With rev-vdW-DF2//r2SCAN+rVV10, we obtain for the reaction H* + H* → H2(g) (recombinative desorption; both atoms leave one Ge atom) with both atoms from the first of two neighbouring top atoms that aren't dimerised (GeH-H and GeH-H) on hydrogen-terminated Ge(001)-2×1 surface, in-plane strain −1.5% (positive = tensile) (lateral cell area of 2.48 nm²) (remark: r2SCAN+rVV10 missed its lab check on barriers) an E_a of 1.49 eV and a barrier for the back reaction of the adsorbed products of 0.75 eV.
With PBEsol on HSE06 geometries, we obtain for Ni on Si's site in diamond cubic Si in Fd-3m (charge -2, spin 1, about C3v symmetry, nucleus: Si with 4 Si at 2.34 to 2.36 Å, 3.95 Å from the atom with the most spin, mean of 3 alike) an atomic spin population (Voronoi partitioning) of 0.013 electrons.